Calculated properties

formula	symmetry	case	theory	remark	result
α-GeSe	Pnma	Re-on-Ge substitution, on 1 of 16 sublattice sites	rVV10	-	cell spin magnetic moment 1 μ_B; maximum atom-resolved spin moment 0.773 μ_B
SnGe2Si13	Cm	neutral Si-site vacancy (site 3 of 9), 32-site supercell, all Δμ = 0 relative to the elemental phases	r2SCAN meta-GGA	doubtful: it includes the strain energy of another functional's geometry	E_form 3.45 eV
MgZn3O4	-	(100) surface slab, ~11 Å thick, outermost Zn replaced by Sn	WC	-	electron affinity (EA) 2.95 eV
CoCuAl	F-43m	Zn-on-Cu substitution, on 1 of 8 sublattice sites	MACE-MPA-0 (machine-learned potential)	-	energy of substitution 0.08 eV
K2HgTe2	C2/m	-	PBEsol+D3(BJ)	doubtful: it includes the strain energy of another functional's geometry	heat of formation -0.59 eV per atom
Hf2TaNbC4	I4/mmm	Si-on-C substitution (next to 4 Hf, 1 Nb and 1 Ta), on 1 of 16 sublattice sites	r2SCAN meta-GGA	-	a-axis lattice constant 4.599 Å; c-axis lattice parameter 9.170 Å; mean dopant–neighbour distance over the 6 closest atoms 2.422 Å; volume change per atom 3.046 %
Ca2Sc3InO8	Cm	-	r2SCAN meta-GGA	-	average volume per atom 12.0 Å3/atom
In2B5N7	Cm	Si-on-B substitution (site 4 of 5), on 1 of 15 sublattice sites	HSE06 hybrid DFT	doubtful	cell spin magnetic moment 1 μ_B
VCo3Ni2	C2/m	-	DFT (PBEsol)	doubtful: the cell and its end members may not have kept one structure	formation energy referenced to the C2/m phases of VNi5 and VCo5 20.53 meV/atom
Hf3Sc3Au8	Amm2	-	HSE06 hybrid DFT	-	heat of formation -0.64 eV per atom
orthorhombic Ta3N5	-	Sn-on-Ta substitution (site 2 of 2), 16.7% Sn-doped	r²SCAN+SOC	-	calculated largest energy gap near the Fermi level 1.849 eV; calculated energy gap between occupied and unoccupied states 0.000 eV
NiAs-type SnCu	P63/mmc	Sb substituting for Cu, 1 in 16	DFT (PBEsol)	-	density of electronic states g(E) within roughly 0.4 eV on either side of the Fermi level 0.358 states/eV per atom
W2MoCrN4	P-6m2	(11-20) surface, 7.0 Å film	WC	-	workfunction 4.22 eV
Cd4Se2STe	Cm	-	DFT-LDA	-	average volume per atom 28.1 Å3/atom
Sc2GeTe	R3m	Sb-on-Te substitution, on 1 of 7 sublattice sites	vdW-DF3-opt1	doubtful: it includes the strain energy of another functional's geometry	energy of substitution 1.04 eV
KCuCl2(10-10) slab	R-3m	9.8 Å thick	DFT (PBEsol)	-	electron affinity (EA) 3.03 eV
Y5SbBi4(100) slab	Immm	4.4 Å thick	r2SCAN meta-GGA	-	mean nearest-neighbour (NN) spacing 3.011 Å; film thickness (nucleus to nucleus) 2.762 Å; closest atom–atom distance 2.954 Å
In3AlN2As2	Cm	-	DFT (PBEsol)	-	density of electronic states g(E) within roughly 0.2 eV on either side of the Fermi level 0.149 states/eV per atom
CoPtNi3Al5	P4mm	Hg substituting for Al (site 5 of 5), 1 in 20	rev-vdW-DF2	doubtful: it includes the strain energy of another functional's geometry	energy of substitution 2.12 eV
Ti2CSi	P63/mmc	Ga substituting for Si, 25% Ga	r2SCAN meta-GGA	-	density of electronic states g(E) within roughly 0.4 eV on either side of the Fermi level 0.367 states/eV per atom
La3Rh2	R-3	Hf-on-La substitution (4-fold site), on 1 of 18 sublattice sites	r²SCAN+SOC	-	density of electronic states g(E) within roughly 0.4 eV on either side of the Fermi level 0.794 states/eV per atom
IrO2	P42/mnm	Sr substituting for Ir, 1 in 8	HSE06 hybrid DFT	-	density of electronic states g(E) within roughly 0.4 eV on either side of the Fermi level 0.362 states/eV per atom
Cd3S2Se(010) slab	Cc	3.6 Å thick	r2SCAN meta-GGA	-	surface energy σ 0.32 J/m2
ScNiSn	F-43m	Au substituting for Ni, 1 in 8	DFT-LDA	-	density of electronic states g(E) within roughly 0.4 eV on either side of the Fermi level 0.881 states/eV per atom
Y4Sb3Bi	Pm-3m	neutral antisite Sb on the Bi sublattice, 32-site supercell, all Δμ = 0 relative to the elemental phases	HSE06 hybrid DFT	doubtful: it includes the strain energy of another functional's geometry	E_form -0.53 eV
monoclinic Ga2S3	Cc	Ta-on-Ga substitution (site 2 of 2), on 1 of 12 sublattice sites	r2SCAN meta-GGA	-	energy of substitution 1.37 eV
BaZnGa(11-20) slab	P63/mmc	6.5 Å thick	HSE06 hybrid DFT	-	calculated energy band gap 0.00 eV
K2BaThS4	P2/m	-	r2SCAN meta-GGA	-	a-axis lattice constant 7.700 Å; b lattice parameter 4.341 Å; c-axis lattice parameter 7.735 Å
Sr4Li4Cu3AgO8	Pm	-	HSE06 hybrid DFT	-	density 4.611 g/cm³; mean nearest-neighbour (NN) spacing 1.965 Å; a-axis lattice constant 5.460 Å; b lattice parameter 5.330 Å; c-axis lattice parameter 9.959 Å; conventional unit cell angle β 89.91 degrees
Pd2NiAu3Sn6(110) slab	C2/m	8.1 Å thick	HSE06 hybrid DFT	-	workfunction 4.41 eV
Ba2F2BrI	P4mm	neutral F-site vacancy, 24 atoms/cell	r2SCAN meta-GGA	-	average outward breathing displacement of the defect's nearest neighbours 0.039 Å; greatest distance moved by any host atom 0.064 Å
PtPdIn	C2/m	neutral Pt-site vacancy (next to 4 In, 6 Pd and 2 Pt), 36 atoms/cell	mBEEF	-	density of electronic states g(E) within roughly 0.4 eV on either side of the Fermi level 0.348 states/eV per atom